formula	space group	case	functional	net spin on the atom (in its Voronoi cell) [electrons]
monoclinic HfO2	P21/c	Tc substituting for Hf, charge -1, spin 1, about C1 symmetry, nucleus: Hf with 7 O at 2.04 to 2.24 Å, 3.33 Å from the atom with the most spin	DD-PBE0 on HSE06 geometries	0.004
4H-SiC	-	O_{C}-Ti_{Si} pair, 4H polytype, charge -1, spin 1/2, on the hexagonal site of C and the quasi-cubic site of Si, about Cs symmetry, nucleus: C with 3 Si at 1.84 to 1.85 Å and 1 Ti at 2.07 Å, 2.07 Å from the atom with the most spin, mean of 2 alike	r2SCAN on HSE06 geometries	0.015